Computed values

Crystal & Case & Theory & Remark & Result \\
\hline
Cu at the coincidence interface of Ir(111) with N-terminated TiN(111) & one solute atom per 1.02 nm², matched at 16:13 surface cells, rotated by 13.9°, TiN strained by 0.8% and 0.8% & PBEsol & not checked against measurements; an idealized interface, with no sites tried inside the TiN & energy change on moving the solute from a substitutional site in bulk Ir to the most stable segregation site -1.18 eV \\
S at the Σ11 (113)[1-10] symmetric tilt grain boundary in fcc Ir & substituting for Ir 1.6 Å from the boundary plane, one solute atom per 0.86 nm² & r²SCAN & this method missed its lab check & segregation energy relative to a substitutional site in bulk Ir (negative = favorable segregation) -0.49 eV \\
Cl at the coincidence interface of Ir(111) with two sheets of graphene & one solute atom per 0.83 nm², matched at 13:16 surface cells, rotated by 13.9°, graphene strained by -0.5% and -0.5% & rev-vdW-DF2 & not checked against measurements; an idealized interface, with no sites tried inside the graphene & energy change on moving the solute from a substitutional site in bulk Ir to the most stable segregation site -4.19 eV \\
Ru at the coincidence interface of Ir(111) with O-terminated α-quartz SiO2(0001) & substituting on the most open Ir site, one solute atom per 0.83 nm², matched at 13:4 surface cells, rotated by 13.9°, SiO2 strained by -0.4% and -0.4% & r²SCAN & not checked against measurements; an idealized interface, with no sites tried inside the SiO2; the partner has distorted & segregation energy relative to a substitutional site in bulk Ir (negative = favorable segregation) 0.06 eV \\
Cl solute atom at a CSL interface of Ir(111) and Ti(0001) & substituting on the most open Ir site, one solute atom per 1.02 nm², matched at 16:13 surface cells, rotated by 13.9°, Ti strained by 2.7% and 2.7% & r²SCAN & not checked against measurements; an idealized interface, with no sites tried inside the Ti; the interface's composition is only metastable; a lower structure may exist; a lower, rearranged form isn't counted & segregation energy relative to a substitutional site in bulk Ir (negative = favorable segregation) -1.84 eV \\
Cl at the coherent interface of Ir(111) with Ru(0001) & one solute atom per 0.77 nm², matched at 1:1 surface cells, rotated by 0°, Ru strained by 0.5% and 0.5% & r²SCAN & not checked against measurements; an idealized interface, with no sites tried inside the Ru & energy change on moving the solute from a substitutional site in bulk Ir to the most stable segregation site -0.70 eV \\
F at the coincidence interface of Ir(111) with bcc Ta(110) & one solute atom per 0.77 nm², matched at 6:5 surface cells, rotated by 19.5°, Ta strained by 0.8% and -1.3% & r²SCAN & not checked against measurements; an idealized interface, with no sites tried inside the Ta & energy change on moving the solute from a substitutional site in bulk Ir to the most stable segregation site -3.47 eV \\
fluorine at the coincidence-lattice interface of iridium (111) with the tantalum-terminated (0001) face of WC-type TaN & substituting for Ir 0.5 Å from the interface plane, towards the TaN, one solute atom per 1.02 nm², matched at 16:13 surface cells, rotated by 13.9°, TaN strained by 2.7% and 2.7% & r²SCAN & not checked against measurements; an idealized interface, with no sites tried inside the TaN; the solute relaxes over 1 Å off that site & segregation energy relative to a substitutional site in bulk Ir (negative = favorable segregation) -2.71 eV \\
Si at the coincidence interface of Ir(111) with β-Si3N4(0001) & one solute atom per 1.60 nm², matched at 25:3 surface cells, rotated by 30°, Si3N4 strained by 3.2% and 3.2% & r²SCAN & not checked against measurements; an idealized interface, with no sites tried inside the Si3N4 & energy change on moving the solute from a substitutional site in bulk Ir to the most stable segregation site -1.14 eV \\